According to r²SCAN, SrIrSi3 [I4mm] has a PDOS(EF) of strontium 4d orbitals per eV per atom of Sr of 0.24, a PDOS(EF) of iridium 5d orbitals per eV per atom of Ir of 0.36 and a PDOS(EF) of silicon 3p orbitals per eV per atom of Si of 0.27.
According to r²SCAN, V4Mo5 [C2/m] has an interband part of Im ε(ω) at a photon energy of 3 eV of 22 and an interband part of Im ε(ω) at a photon energy of 5 eV of 16.
At the HSE06 level, Sr2ZrSnO6 [P21/c] shows a calculated bandgap of 5.93 eV.
At the r²SCAN+rVV10 level, C10H8FeN4O2 [P-1] shows an electron occupation of the 3d subshell per iron atom of 6.4, an occupied Fe 3d band center relative to the valence band maximum of -1.44 eV, an electron occupation of the 2p subshell per carbon atom of 2.6, an occupied C 2p band center relative to the valence band maximum of -6.07 eV, an electron occupation of the 2p subshell per oxygen atom of 4.1 and an occupied O 2p band center relative to the valence band maximum of -5.68 eV.
At the r²SCAN level, Li3Mg2RhO6 [C2/m] shows a total magnetic moment per atom of 0.00 μ_B/atom.
At the r²SCAN+rVV10 level, Li2PdBr5 [Cmcm] shows a L* of 60, a CIELAB a* of 10, a CIE 1976 b* coordinate of 8 and a CIELAB chroma of 13.
At the r²SCAN shifted to the HSE06 gap level, Sr2NpVO6 [P21/c] shows a RI at 589 nm (22° from the c axis) of 3.35, a RI at 589 nm (along b) of 3.65 and a real part of the refractive index at 589 nm with the electric field 13° off the a axis of 3.67.
According to r²SCAN, LaRhPdSn2 [P21/m] has a Vzz(Pd) of 6.28 ×10²¹ V/m², an EFG asymmetry parameter η at the Pd site of 0.33, a modulus of the palladium nuclear quadrupole coupling e²Qq/h of 100 MHz and a highest NQR transition frequency for Pd of 29.5 MHz.
At the r²SCAN level, IrZn2 [P4/mmm] shows a bulk modulus of 142 GPa.
At the r²SCAN shifted to the HSE06 gap level, Tl2AgInF6 [Fm-3m] shows a photon energy at which the direct absorption coefficient reaches 10 μm⁻¹ of 4.85 eV, a direct-transition absorption coefficient α(589 nm) of 0.00 per μm and a limiting efficiency of a 0.5-micrometre-thick solar cell based on the direct absorption spectrum of 0.0 %.
At the r²SCAN level, DyGa [Cmcm] shows an unscreened plasma energy of the conduction electrons of 3.20 eV, a minimum Drude plasma frequency over polarization directions of 2.59 eV, a lowest plasmon excitation energy of 13.63 eV, a solar absorptivity of the opaque material of 51 %, a luminous transmittance T_lum for a 10 nm thin film of 34 % and a width of the hyperbolic region of 0.00 eV.
According to r²SCAN, hexagonal MnNiGa has a mean Mn Bader volume of 11.5 Å3, a mean Ni Bader volume of 13.6 Å3 and a mean Ga Bader volume of 13.8 Å3.
At the r²SCAN level, Hf2ZrCo2Si3 [Cmcm] shows a worst-axis ρ0λ of 31.3 ×10⁻¹⁶ Ω m² and a spin polarisation of the current of 18 %.
According to r²SCAN, LaYCo10 [Pmmm] has a plasma frequency of 3.44 eV, a root-mean-square Fermi velocity of 3.16 ×10⁵ m/s, a product of resistivity and mean free path of 17.4 ×10⁻¹⁶ Ω m², a minimum plasma frequency of 2.83 eV, a highest plasma frequency ωp in any direction of 4.04 eV and a ρ × λ (best axis) of 12.8 ×10⁻¹⁶ Ω m².
According to r²SCAN+rVV10 shifted to the HSE06 gap, C10H18O4Pb [P-1] has a n(0) of 1.66, a high-frequency dielectric constant of 2.75, a n at 589 nm of 1.68, a long-wavelength Δn of 0.038, a birefringence at 589 nm of 0.040 and a reciprocal dispersive power of 46.
According to r²SCAN+rVV10, C18H15ClN2 [P-1] has an electron effective mass m* of 11.00 mₑ.
According to r²SCAN, RbCuZrSe2S [Cmcm] has a density-of-states mass of conduction electrons of 2.0 mₑ, a Nc at room temperature of 7e+19 cm^-3, an E_CB2 − E_CB1 of 0.00 eV, an effective mass of holes of 0.57 mₑ, a m*_DOS,h of 1.0 mₑ and a 300 K effective density of valence-band states NV of 2.6e+19 cm^-3.
According to r²SCAN+rVV10, NaAg2Np3S8 [R3m] has an electron occupation of the 4d subshell per silver atom of 9.7, a DOS-weighted average of E − EF over occupied Ag 4d states of -3.58 eV, an electron occupation of the 6d subshell per neptunium atom of 2.3, an electron occupation of the 5f subshell per neptunium atom of 3.9, a DOS-weighted average of E − EF over occupied Np 5f states of -1.02 eV and an electron occupation of the 3p subshell per sulfur atom of 4.6.
According to r²SCAN, the 99Ru Mössbauer spectrum of Ru5InSi4 [P4/mmm] has an average Mössbauer isomer shift (IS) referenced to ruthenium metal of -0.48 mm/s.
According to r²SCAN, ScHfC [Pmmn] has a PDOS(EF) of scandium 3d orbitals per eV per atom of Sc of 0.89, a PDOS(EF) of hafnium 5d orbitals per eV per atom of Hf of 0.74 and a PDOS(EF) of carbon 2p orbitals per eV per atom of C of 0.096.
According to r²SCAN+rVV10 shifted to the HSE06 gap, TlHg3Sb2Br3 [Pbcm] has a refractive index along the a axis at 589 nm of 3.38, a RI at 589 nm (along b) of 3.41 and a n (E ∥ c, λ = 589 nm) of 3.31.
According to r²SCAN, Ca3Ir2Zn9 [Immm] has a L* of 83, a CIELAB a* of -1, a CIE 1976 b* coordinate of 6 and a CIELAB chroma of 6.
According to r²SCAN, Ni2IrPd [R-3m] has an average volume per atom of 12.9 Å^3/atom.
According to HSE06, GaPo [P-6m2] has a calculated Eg^dir of 0.13 eV, a calculated Eg (with SOC) of 0.14 eV and a calculated minimum direct band gap with spin-orbit coupling of 0.22 eV.